DFT results

When Si at an Ta site in a-Ta39Al14N47 (unweighted average over sites) is calculated with r2SCAN (remark: a learned potential made the glass), the Bader partial charge of silicon is 1.33 e, the QTAIM atomic volume of Si is 10.5 Å^3, the Si magnetic moment is 0 Bohr magnetons and the first-neighbour distance of the Si atom is 1.82 angstrom.
When a surface Si atom (bonded to O and 2 N, and to O of the adsorbate; 1.9 Å below the adsorbate-free surface's top heavy atom) beside adsorbed atomic O on amorphous Si2N2O with surface densities of 1.7 NH2, 3.4 OH and 3.4 NH per nm² (surface coverage 0.85 nm⁻²) is calculated with r2SCAN on r2SCAN+rVV10 geometries (remark: one small patch, and a learned potential made the glass; the surface is metastable, as it has a lower form; a bond of the surface opens), the Q_Bader of Si (ground state) is 3.14 e and the final-state Bader charge of Si, including the core-hole charge is 3.23 e.